1. Li<sub>2</sub>Ti<sub>3</sub>Pd<sub>2</sub>AuInAl<sub>2</sub> (P3m1): B3LYP theoretical VBM–CBM gap 1.32 eV